Calculated properties

gaseous W(NtBu)2, name: bis(tert-butylimido)tungsten by ωB97M-V//ωB97X-D3(BJ) -> weight of W-centered 5d orbitals in the relaxed anion's excess-electron orbital 67 %, weight of N-centered 2p orbitals in the relaxed anion's excess-electron orbital 14 %, weight of W-centered 6s orbitals in the relaxed anion's excess-electron orbital 9 %, fraction of the relaxed anion's excess-electron orbital outside the occupied free-atom shells 9 %, excess-electron orbital RMS radius (optimised anion) 1.6 angstrom
amorphous form of Ga2O3, O atom (bonded to 3 Ga at 1.82 to 1.93 Å), defect-free, melt-quenched sample 4 by r²SCAN (remark: such values missed their lab check; a learned potential made the glass) -> ¹⁷O C_Q 3.89 MHz, EFG tensor asymmetry 0.48
the aqueous cleavage of the Si-Si bond of SiF2-Si on an edge of a ten-atom cage cut from silicon and capped with H, as on a (100) face (a cluster model of silicon) by F⁻, 3 further explicit waters, etchant at 1 mol/L, associative path by LC-ωPBE-D3(BJ)/SMD//B3LYP-D4 (remark: this method missed its lab check) -> ΔG(separated reactants → reactant complex) at 25 °C 36.0 kJ mol⁻¹, relative Gibbs energy of intermediate 1 (adduct, 25 °C, separated reactants = 0) -0.4 kJ mol⁻¹, Gibbs energy of the second transition state relative to the separated reactants (Si-O forms and Si-Si breaks, 25 °C) 66.8 kJ/mol, Gibbs free energy of the second intermediate (bond cleaved, new group on the central atom) relative to the separated reactants at 25 °C 49.8 kJ mol⁻¹, Gibbs free energy of TS3 (H transfer) relative to the separated reactants at 25 °C 47.7 kJ mol⁻¹, relative free energy of the product complex (PC) at 25 °C, with the sum of the isolated reactants set to zero -84.1 kJ mol⁻¹
amorphous InGaZnO4 network, reaction Ga-O + H2 → Ga-H + H-O of one molecule with one Ga-O bond, at one 1.86 Å bond picked as typical, with the attacked Ga bonded to 4 O, and the leaving O to 2 Ga, 1 Zn and 1 In at angles of 83°, 98° and 116° to the bond by r2SCAN on r2SCAN+rVV10 geometries (remark: not checked against measurements; a learned potential made the glass; the search is unsure in glasses with a metal) -> E(pre-reaction complex) − E(empty glass) − E(free molecule) 1.03 eV
GaN, substitutional Mo impurity at the Ga site, defects with charge +1 and 2 unpaired electrons, no phonon scattering by free carriers, mean over crystal directions by r2SCAN + T-matrix and Boltzmann transport (remark: this method missed its lab check on dopants that give free carriers; the defect's scattering is probably a little low; leaves out scattering by the defect's spin or reorientation) -> lattice thermal conductivity κL (300 K, 1e17 defects/cm³) 240 W m⁻¹ K⁻¹, κL at room temperature with 1 × 10¹⁸ defects/cm³ 238 W m⁻¹ K⁻¹, 300 K lattice thermal conductivity at a defect density of 1E19 cm-3 218 W m⁻¹ K⁻¹, kph (300 K, defect conc. 1e20 cm⁻³) 142 W m⁻¹ K⁻¹, lattice part of the thermal conductivity at room temperature with 1 × 10²¹ defects per cm³ 57.7 W m⁻¹ K⁻¹
bare TiN(100) slab, reaction MoCl5 → MoCl5* (between the inhibitors) at a full inhibitor layer of benzotriazole (bound by benzotriazole → C6H4N3* + ½ H2; 5.0 per nm²), less one molecule per cell,, slab cell with a surface area of 1.78 nm² by optB88-vdW//r2SCAN+rVV10 (remark: not checked against measurements; its electronic state is in doubt; the adsorbed precursor is ionized, so this holds only at about one per cell; the top may be a constrained point on the way into the layer) -> barrier height measured from the adsorbed state 1.50 eV
gas-phase reaction Si(CH2tBu)(OMe)3 → Si(OMe)3 + CH2tBu by a collision-limit estimate on PBE0-D3(BJ) (remark: not checked against measurements) -> upper-limit estimate of log10(k∞ / s⁻¹) at T = 200 °C -20.7, upper-limit estimate of log10(k∞ / s⁻¹) at T = 300 °C -13.4, upper-limit estimate of log10(k∞ / s⁻¹) at T = 400 °C -8.3
dissociation of adsorbed BCl2 into adsorbed BCl and Cl on Mo(111) by RPBE//rev-vdW-DF2 -> intrinsic activation energy of the surface step, from the adsorbed reactant 0.13 eV
gaseous HfFCl, name: chlorofluorohafnium by ωB97M-V//ωB97X-D3(BJ) -> weight of Hf-centered 5d orbitals in the relaxed anion's excess-electron orbital 90 %, fraction of the relaxed anion's excess-electron orbital outside the occupied free-atom shells 6 %, excess-electron orbital RMS radius (optimised anion) 1.5 angstrom
the reaction IrF2* → IrF* + F* on Ir(111) by rev-vdW-DF2 (remark: this method missed its lab check) -> intrinsic activation energy of the surface step, from the adsorbed reactant 0.14 eV
2H-MoSe2, Al at an interstitial site by r2SCAN+rVV10 (remark: the spin is unsure; a lower state may be missing) -> number of unpaired electrons in the +2 charge state 1, number of unpaired electrons in the +1 charge state 0.0, Al site-projected magnetic moment inside the PAW augmentation sphere, defect charge +2 0.10 μB
Rh (space group Fm-3m, #225), He at an interstitial site, at 1 bar He, assuming no compound formation by PBEsol on rescaled r2SCAN geometries (remark: not checked against measurements) -> common logarithm of the equilibrium He-to-host atom ratio in solid solution at 100 °C -75.5, common logarithm of the equilibrium He-to-host atom ratio in solid solution at 400 °C -44.2, common logarithm of the equilibrium He-to-host atom ratio in solid solution at 800 °C -29.7
amorphous multicomponent oxide with In, Ga and Zn cations in a mole ratio of 1:3:2, H atom (of a hydroxyl; nearest O at 0.986 and 1.85 Å; its O has Zn at 2.04 Å (which has 4 O), In at 2.19 Å (6 O), In at 2.33 Å (5 O)) at interstitial H (charge -1; as a hydroxyl; nearest metals Zn at 2.5 Å, In at 2.7 Å, Ga at 2.8 Å, In at 2.8 Å and In at 3.0 Å) by r²SCAN (remark: such values missed their lab check, which had only other elements; a learned potential made the glass; metals trap two of the electrons, and in HSE06 such forms are almost never as stable as charge +1; includes a lasting rearrangement of the glass) -> ²H QCC (C_Q) 0.230 MHz, EFG tensor asymmetry 0.03
the gas-phase dissociative electron attachment e⁻ + MoCl(NCMe) → Mo(NCMe)⁻ + Cl, NCMe: acetonitrile by ωB97M-V//ωB97X-D3(BJ) (remark: not checked against measurements; a ground state's spin is unsure) -> thermochemical threshold Eth(0 K) 3.97 eV
dehydrated amorphous SiO2 surface exposing strained silicon atoms and bearing 1.4 free OH groups per square nanometer, surface O atom (bonded to Si, and to Si of the adsorbate; 0.8 Å below the adsorbate-free surface's top heavy atom) beside reacted Si2H6 (split into H5Si2 (on O) and H (on Si)), adsorbed at an areal density of 0.69/nm² by HSE06 ΔSCF on r2SCAN+rVV10 geometries (remark: its lab check passed, but had no case like this; one small patch, and a learned potential made the glass; the surface is metastable, as it has a lower form; other products may be lower) -> O 1s BE (vs. E_vac of the adsorbate-free surface, one-point calibration to experiment) 537.56 eV, oxygen 1s core-electron binding energy shift (ΔCEBE) from the same level in the substrate -0.60 eV
Co on the Al site at the Σ3 (111)[1-10] symmetric tilt grain boundary of CsCl-type NiAl, solute concentration per unit boundary area: 1.76 nm⁻² by RPBE (remark: not checked against measurements) -> segregation energy from the same sort of site in bulk NiAl (negative if bound) at the most stable site -0.04 eV
interstitial O near the a-HfO2/a-In3GaZn2O8 interface, 5.8 Å into the amorphous In3GaZn2O8 from interface 2, bonded to 1 O at charge +2, bonded to 1 Ga + 2 In + 1 Zn at charge -2 by HISS (remark: one site in one model; shallow levels aren't counted; includes a wider rearrangement of the stack; the defect moves or rebonds away from this site) -> stable defect charge at EF − EV = 0, with EV that of a-In3GaZn2O8 2 e, charge state of lowest formation energy at the conduction band minimum of amorphous In3GaZn2O8 -2 e
B1 NbC by TASK (remark: not checked against measurements) -> combined area of the spin-up and spin-down Fermi surfaces 42.7 Å⁻², average Fermi velocity 9.07 ×10⁵ m/s, electronic density of states at the Fermi energy, N(EF) 0.332 states/(eV atom)
excess Al atom in non-crystalline W2N, initial guess: largest voids, structure relaxed, mean across sites by RPBE on r2SCAN geometries (remark: not checked against measurements; a learned potential made the glass; the glass settled further at some sites) -> solution energy with respect to elemental bulk Al 0.09 eV
Si2N2O (space group Cmc21, #36), substitutional P impurity at the Si site, charge -1, atom: P with 1 O at 1.61 Å and 2 N at 1.76 to 1.78 Å, part of the defect by HSE06 ΔSCF on r2SCAN geometries (remark: such values missed their lab check, which had only other elements) -> P 2p binding energy minus that of phosphorus substituting for silicon in charge state +1 -3.90 eV
isolated slab with 6 metal-atom layers built from bulk P42/nmc HfO2 in the (110) orientation, top and bottom surfaces each with 2 H2O added per 26 Å², Miller indices of the 3.6 × 3.6 × 5.2 Å cell by HSE06 on r2SCAN+rVV10 geometries (remark: the same calculation in r2SCAN+rVV10 missed its lab check; it may have no barrier to the lower form; the bare film was held to its symmetry; only metastable) -> integral adsorption energy per H2O, starting from the uncovered film (negative for exothermic uptake) -1.624 eV
gaseous Zr(GeH3)Cl3, name: trichloro(germyl)zirconium by ωB97X-D3(BJ) -> Zr–Ge separation 2.699 angstrom, Zr–Cl distance (center to ligand) 2.312 angstrom, Cl–Zr–Cl angle 115 deg, bond angle ∠(Cl–Zr–Ge) 103 deg
AlRh (space group Pm-3m, #221), suspended 1.16 nm diameter [100]-oriented nanowire, Al12Rh12 per period, 24 atoms in total by RPBE on rescaled r2SCAN geometries (remark: not checked against measurements) -> E − E_bulk per atom at 0 K 0.565 eV/atom, (E − E_bulk)/A at 0 K (A the nominal surface area) 1.94 J/m2
gas-phase reaction Fe(CO)4(OH2) → Fe(CO)4 + H2O by PBE0-D3(BJ) -> interatomic distance from iron to the oxygen atom of the leaving ligand in the reactant 2.102 angstrom, total Mayer-Wiberg bond order to the leaving ligand 0.22, compliance-based force constant of the bond that breaks 95 N/m, net charge on the dissociating ligand in the undissociated reactant from Bader analysis 0.09 e, electronic dissociation energy with fragments kept at their geometries in the reactant 113 kJ mol⁻¹
monoclinic (P21/c) ZrO2 with Y on 6.25% of the cation sites, Ce on 3.12% of the cation sites and compensating vacancies on 1.56% of the O sites, stress-free, one quasi-random Zr29Y2CeO63 cell by LDA (remark: not checked against measurements) -> energy relative to the polar orthorhombic Pca2_1 phase -18.5 meV per formula unit
reaction Ru(cymene)(chd)* + O* → Ru(cyclo[CH2CHCHCHCHCH])(cymene)* + OH* on Ru(10-15), chd: 1,3-cyclohexadiene, cymene: p-cymene by harmonic transition-state theory on RPBE//rev-vdW-DF2 (remark: the barrier may be far too high, as the path may not begin at the reactant's lowest pose) -> log10 of the forward rate coefficient in s⁻¹ per surface site at 200 °C, for unit coverages of the reactants -1.8, log10 of the forward rate coefficient in s⁻¹ per surface site at 300 °C, for unit coverages of the reactants 0.8, log10 of the forward rate coefficient in s⁻¹ per surface site at 400 °C, for unit coverages of the reactants 2.6, base-10 logarithm of the per-site reverse rate constant in s⁻¹ at 300 °C and unit coverages -1.4
interstitial H near the a-HfO2/a-SiO2 interface, site in a-SiO2 at 4.0 Å from interface no. 2, bound to 1 O in the +1 state and to 1 Si in the -1 state by HSE06 (remark: one site in one model; this method missed its lab check) -> Fermi contact coupling of 1H at the atom carrying the most spin, charge state 0 1452.0 MHz
wurtzite CoO(0001) with 5.7 bridging OH per nm² (a model of cobalt's native oxide), reaction pyridine → C5H4N* + H* (by C-H scission), 1.40 nm² cell by r2SCAN+rVV10 (remark: other bonds change too) -> H–O separation at the saddle point for the bond that forms 1.29 angstrom, C–Co separation at the saddle point for the bond that forms 2.13 angstrom, dTS(C–H) of the bond cleaved in the reaction 1.38 angstrom, lower bound for the imaginary normal-mode frequency of the first-order saddle point 1179 cm⁻¹, zero-point correction to the TS energy referenced to the separated reactants -0.13 eV
clean (110) surface of RuAl, surface Ru atom (bonded to 6 Al and 4 Ru, and to B and Cl of the adsorbate; 0.1 Å above the adsorbate-free surface's top heavy atom; one of 2 alike) beside reacted BCl3 (split into BCl2 (on Ru) and Cl (on Al and Ru)), adsorbed at an areal density of 1.00/nm² by PBEsol ΔSCF on r2SCAN+rVV10 geometries (remark: its lab check passed, but had no case like this; other products may be lower) -> ruthenium 3d5/2 core-electron binding energy shift (ΔCEBE) from the same level in the substrate 0.25 eV
Si0.5Ge0.5(100)-(2×1) with one Cl per dimer atom, etch step (*Si)2GeCl2 + Cl(g) → (*Si)GeCl3 + *Si• (Cl• breaking the Ge-Si back bond, from the Ge side; once the site has reacted with 1 Cl2), 1.22 nm² cell, Ge site starting with 2.14 and 2.24 Å bonds to Cl and 2.37 and 2.46 Å bonds to Si by r2SCAN+rVV10 (remark: includes the strain of a crowded layer; its electronic state is in doubt; one random arrangement of the alloy; the etchant has already bound at the start; the saddle may be that of another motion) -> zero-point energy correction to the activation barrier, measured from the initial state of the path -0.01 eV
gas-phase reaction P(NHMe)3 → P(NHMe)2 + NHMe by a collision-limit estimate on CCSD(T)//PBE0-D3(BJ) (remark: not checked against measurements) -> upper-limit estimate of log10(k∞ / s⁻¹) at T = 200 °C -15.7, upper-limit estimate of log10(k∞ / s⁻¹) at T = 300 °C -9.5, upper-limit estimate of log10(k∞ / s⁻¹) at T = 400 °C -5.2
4H-SiC (space group P63mc), P on Si's site next to a vacancy of Si, 4H polytype, charge 0, spin 3/2, on the hexagonal site of Si and the quasi-cubic site of Si, about Cs symmetry, nucleus: P with 4 C at 1.75 to 1.84 Å, part of the defect, 4.91 Å from the atom with the most spin by PBEsol on HSE06 geometries -> spin density integrated over the atom's Voronoi cell 0.016 electrons